Calculations on 2H-LiTaSe2 [P63/mmc] (carriers: electrons) with PBEsol, with HSE06's band energies yield an acoustic phonons' share of the electrons' resistance, to the nearest 5% of 20 % and an electrons' density-of-states mass on HSE06's bands of 1.54 mₑ.

With PBEsol, with HSE06's band energies, we obtain for ScCsO2 [P63/mmc, hexagonal] (carriers: electrons) an acoustic phonons' share of the electrons' resistance, to the nearest 5% of 5 % and an electrons' density-of-states mass on HSE06's bands of 1.16 mₑ.